{"formula": "Si→P substitution at the PdSi(001)/Si(111) junction interface", "case": "1.3 x 10^14 cm^-2", "xc": "DFT-r2SCAN", "remark": "a nearly equal site gives another shift; an idealized interface; this method failed its lab check", "change in n-type Schottky barrier height (doped − undoped) [eV]": 0.04}
{"formula": "rock-salt cadmium oxide (100) on an orthorhombic ruthenium diantimonide (101) substrate", "xc": "r2SCAN+rVV10 with HSE06 band edges", "valence band lineup (CdO measured from RuSb2) [eV]": -1.42, "conduction band lineup (CdO measured from RuSb2) [eV]": -1.06}
{"formula": "tetragonal copper cadmium germanium selenide (001)/tetragonal BaCu2O2 (001) junction", "xc": "r2SCAN+rVV10", "work of interfacial separation [J/m^2]": 1.07, "shortest interatomic distance across the interface [Å]": 1.90, "interface dipole [eV]": 1.41}
{"formula": "C2/c LaNbO4(010) on R-3m RbLaO2(10-14)", "xc": "r2SCAN+rVV10", "work of interfacial separation [J/m^2]": 0.97, "shortest interatomic distance across the interface [Å]": 2.37, "interface dipole [eV]": 2.17}
{"formula": "Y in place of Ti at the interface of C49-TiSi2(131) on Si(111)", "case": "1.3×10¹⁴ per cm²", "xc": "DFT-r2SCAN", "remark": "an idealized interface; this method failed its lab check", "impurity segregation energy at the interface with respect to the C49-TiSi2 bulk [eV]": -1.64, "change in n-type Schottky barrier height (doped − undoped) [eV]": -0.10}
{"formula": "amorphous zirconia covered by largely disordered MgNi, with 2 O/nm² at the interface", "xc": "DFT-r2SCAN", "remark": "a learned potential made the glass; this method failed its lab check", "effective workfunction Φ_eff [eV]": 3.657}
{"formula": "cubic indium oxide (110) on a rhombohedral boron (11-20) substrate", "xc": "r2SCAN+rVV10 with HSE06 band edges", "valence band lineup (In2O3 measured from B) [eV]": -2.86, "conduction band lineup (In2O3 measured from B) [eV]": -2.31}
{"formula": "film of orthorhombic Cu3Sn (001) on trigonal CaZn2As2 (10-11)", "xc": "r2SCAN+rVV10 with HSE06 band edges", "remark": "this method failed a lab check: a barrier's change between two metals on one substrate", "Schottky barrier Φn [eV]": 1.12, "Schottky barrier Φp [eV]": 0.10}
{"formula": "Si→Ge substitution at the Er3Si5(0001)/Si(111) junction interface", "case": "1.3 x 10^14 cm^-2", "xc": "DFT-HSE06", "remark": "an idealized interface; the same calculation in r2SCAN failed its lab check", "E(Si site, interior of Si) − E(main interface site) [eV]": 0.14, "energy at the substitutional site in the third Si atomic layer relative to the main interface site [eV]": 0.15, "E(Si site, 1st atomic layer of Si) − E(main interface site) [eV]": 0.00, "E_rel (Si site, Er3Si5 atomic layer 2, main interface site = 0) [eV]": 0.00, "energy at the Si site in bulk Er3Si5 relative to the main interface site [eV]": 0.00}
{"formula": "P-3m1 SrMg2N2(0001) on Fd-3m Ag2MoO4(111)", "xc": "r2SCAN+rVV10", "work of interfacial separation [J/m^2]": 1.89, "shortest interatomic distance across the interface [Å]": 2.00, "interface dipole [eV]": -0.18}
{"formula": "PtSi on BeTe(001)", "xc": "DFT-r2SCAN", "interfacial energy [J/m^2]": 0.99}
{"formula": "amorphous alumina covered by indium", "xc": "r2SCAN with HSE06 band edges", "remark": "a learned potential made the glass; doubtful", "Schottky barrier Φp [eV]": 4.498}
{"formula": "hexagonal niobium diselenide (0001)/fluorite calcium fluoride (111) junction", "xc": "r2SCAN+rVV10", "shortest interatomic distance across the interface [Å]": 2.99, "interface dipole [eV]": 0.20}
{"formula": "junction between β-Al0.25In0.25Ga1.5O3 and β-Al0.5In0.25Ga1.25O3, coherently strained to (−201)-oriented β-Al0.5Ga1.5O3", "xc": "a dielectric-dependent hybrid + spin-orbit coupling", "remark": "this method failed a lab check: barrier for holes", "valence band lineup (β-Al0.25In0.25Ga1.5O3 measured from β-Al0.5In0.25Ga1.25O3) [eV]": -0.027}
{"formula": "alumina (0001) (corundum type)–thallium (0001) interface", "xc": "r2SCAN+rVV10 with HSE06 band edges", "Schottky barrier Φn [eV]": 4.89}
{"formula": "rutile-type tin dioxide (100)–CuPd (110) interface", "xc": "r2SCAN+rVV10", "equilibrium interface separation deq [Å]": 1.56}
{"formula": "largely disordered La3Zr on amorphous HfSiO4", "xc": "DFT-r2SCAN", "remark": "a learned potential made the glass; this method failed its lab check", "effective workfunction Φ_eff [eV]": 3.655}
{"formula": "MoTe2 on WSe2", "xc": "r2SCAN+rVV10 with HSE06 band edges", "remark": "this method failed a lab check: barrier for holes", "valence band lineup (WSe2 measured from MoTe2) [eV]": -0.125}
{"formula": "cubic scandium arsenide (100)/hexagonal tantalum disilicide (10-11) junction", "xc": "r2SCAN+rVV10", "work of interfacial separation [J/m^2]": 1.71, "shortest interatomic distance across the interface [Å]": 2.43, "work function difference (ScAs minus TaSi2) [eV]": -0.30}
{"formula": "rutile-type ruthenium dioxide (100)–aluminum (001) interface", "xc": "r2SCAN+rVV10", "remark": "this method failed its lab check", "work of separation (WoS) [J/m^2]": 4.76, "W_adh (upper limit 2 × metal surface energy) [J/m^2]": 2.39, "contact angle θ [deg]": 0}
{"formula": "cubic nickel monoaluminide (110)/orthorhombic Te2SO7 (110) junction", "xc": "r2SCAN+rVV10", "shortest interatomic distance across the interface [Å]": 1.80, "interface dipole [eV]": -0.92}
{"formula": "Pnma PtSi(100) on F-43m ZnTe(110)", "xc": "r2SCAN+rVV10", "shortest interatomic distance across the interface [Å]": 2.51, "interface dipole [eV]": 0.46}
{"formula": "cubic sodium chloride (100) on a cubic lead titanate (100) substrate", "xc": "r2SCAN+rVV10 with HSE06 band edges", "valence band lineup (NaCl measured from PbTiO3) [eV]": -0.90, "conduction band lineup (NaCl measured from PbTiO3) [eV]": 3.08}
{"formula": "bilayer with MoTeSe on top of PtTeS", "xc": "r2SCAN+rVV10 with HSE06 band edges", "remark": "this method failed a lab check: barrier for holes", "valence band lineup (PtTeS measured from MoTeSe) [eV]": -0.565}